Within HSE06 hybrid DFT, a tetragonal AlZn$_2$MgCa(100) slab (No. 119) (12.6-Å-thick slab) is found to have a calculated E$_g$ of 0.00 eV.
Within HSE12s, Pt3Ge (I4/mcm) is found to have an atomic volume of 15.0 A^3/atom.
Within PET-OMat-S (machine-learned potential), rhombohedral MoTiC (No. 160) is found to have a formation energy from the elements of -0.48 eV/atom.
Within DFT-LDA, triclinic Ga$_2$MgS$_2$Se$_2$ (No. 1) is found to have an electron band mass of 0.20 m_e.
Within r²SCAN+SOC, $\mathrm{Lu_{La}}$ in tetragonal GaAu$_2$La$_2$ (No. 127) (substituted fraction x = 1/12) is found to have an average DOS within approximately ±0.4 eV of the Fermi level of 0.643 states/eV per atom.
Within rVV10, tetragonal Cu$_2$CaP$_2$ (No. 129) is found to have an average DOS within approximately ±0.4 eV of the Fermi level of 0.311 states/eV per atom.
Within DFT (PBEsol), Ti2Co3Ir2Pt (C2/m) is found to have a formation energy from the elements of -0.52 eV/atom.
In substituting for Au in PdAuO2 (P63/mmc) (1 in 8) was studied in TM, where its average DOS within approximately ±0.4 eV of the Fermi level equals 0.569 states/eV per atom.